First-principles data

At the PBEsol level, SnSi5N8 in F-43m shows a formation energy from the elements of -0.87 eV/atom.
At the r²SCAN level, TaNbMn in Imma (spins ferromagnetic) (remark: doubtful: it includes the strain energy of another functional's geometry) shows a formation energy from the elements of 0.09 eV/atom.
According to PET-OMAD-S (machine-learned potential), SrAsP in Pna21 has a formation energy from the elements of -0.64 eV/atom.
According to rVV10, C8H6N2O2Te4 in P-1 has a formation energy from the elements of -0.01 eV/atom.